a single Co adatom on the Cu(100) surface alloy with 25 at.% Al in the outermost layer was studied in r²SCAN+rVV10 (remark: the added element's arrangement is assumed), where its nearest Cu neighbor distance at the minimum-energy binding site equals 2.40 Å, its height h at the preferred adsorption site, above the top atom of the clean surface equals 1.54 Å, its Bader partial charge at the energetically preferred site equals -0.20 e and its adatom spin moment magnitude (Hirshfeld) at the preferred adsorption site equals 2.07 μB.